HSE06 gives a boron atom occupying an aluminum lattice site neighboring a hafnium atom occupying an aluminum lattice site (B(Al)–Hf(Al)) in AlN (charge 0, spin 1/2, about C1 symmetry, nucleus: Al with 4 N at 1.88 to 1.95 Å, 2.87 Å from the atom with the most spin) (remark: the sign means little, as η is near 1) an aluminum-27 nuclear quadrupole coupling eQV_zz/h of 3.84 MHz and an electric field gradient asymmetry parameter of 0.99.